Calculated properties

Crystal	Symmetry	Case	Theory	Remark	Result
Cs2HfBr3I3	R3m	-	SevenNet-l3i5 (machine-learned potential)	-	single-crystal elastic constant C44 3.16 GPa; Poisson's ratio (Voigt–Reuss–Hill average) 0.310; isotropic aggregate V_P 1.623 km s⁻¹; polycrystalline transverse sound velocity 0.851 km s⁻¹; Θ_D (elastic) 80.35 K
CoNiAl3	R3m	-	EAM (force field)	-	single-crystal elastic constant C44 54.31 GPa; Poisson's ratio (Voigt–Reuss–Hill average) 0.290; isotropic aggregate V_P 6.391 km s⁻¹; polycrystalline transverse sound velocity 3.478 km s⁻¹; Θ_D (elastic) 489.5 K
rhombohedral chromium tantalum carbide CrTaC2	R-3m	-	SevenNet-0 (machine-learned potential)	-	single-crystal elastic constant C44 112.7 GPa; Poisson's ratio (Voigt–Reuss–Hill average) 0.337; isotropic aggregate V_P 5.965 km s⁻¹; polycrystalline transverse sound velocity 2.961 km s⁻¹; Θ_D (elastic) 458.7 K
tetragonal W2VGeSi5	I4mm	-	PET-OMat-S (machine-learned potential)	-	single-crystal elastic constant C44 164.7 GPa; Poisson's ratio (Voigt–Reuss–Hill average) 0.197; isotropic aggregate V_P 6.690 km s⁻¹; polycrystalline transverse sound velocity 4.109 km s⁻¹; Θ_D (elastic) 564.1 K
hexagonal B2NAs	P-6m2	-	DFT (LDA)	doubtful: the cell is unstable against strain in DFT	single-crystal elastic constant C44 13.84 GPa; Poisson's ratio (Voigt–Reuss–Hill average) 0.411
trigonal Al3NPSb	P3m1	-	PET-MAD-S 1.6 (machine-learned potential)	-	single-crystal elastic constant C44 32.33 GPa; Poisson's ratio (Voigt–Reuss–Hill average) 0.350; isotropic aggregate V_P 5.675 km s⁻¹; polycrystalline transverse sound velocity 2.724 km s⁻¹; Θ_D (elastic) 340.6 K
trigonal AlTlPAs	P3m1	same cell size and shape as InAlPAs	PBE+D3	-	single-crystal elastic constant C44 22.62 GPa; Poisson's ratio (Voigt–Reuss–Hill average) 0.318; isotropic aggregate V_P 4.305 km s⁻¹; polycrystalline transverse sound velocity 2.225 km s⁻¹; Θ_D (elastic) 255.2 K
tetragonal AlNO4	I-4	-	MACE-MPA-0 (machine-learned potential)	-	single-crystal elastic constant C44 31.88 GPa; Poisson's ratio (Voigt–Reuss–Hill average) 0.290; isotropic aggregate V_P 6.502 km s⁻¹; polycrystalline transverse sound velocity 3.537 km s⁻¹; Θ_D (elastic) 522.8 K